Simulation summary

Task: estimate the PBE result for a neutral N vacancy in BN (boron nitride) (space group Cmc2_1, No. 36) (32-atom supercell at -3% (10-10) epitaxial strain).
Answer: calculated widest gap near the Fermi level 3.387 eV and calculated gap between filled and empty levels 0.705 eV
Measurements on undoped BN (phase not stated) find a band gap of 6.4 eV (300 K, indirect).

Task: estimate the PBE result for Zr-site Nb in monoclinic zirconium oxide (x_Nb = 12.5%).
Answer: calculated widest gap near the Fermi level 3.019 eV and calculated gap between filled and empty levels 0.169 eV
When undoped ZrO2 (monoclinic, P21/c) is measured, the band gap is 5.83 eV (direct).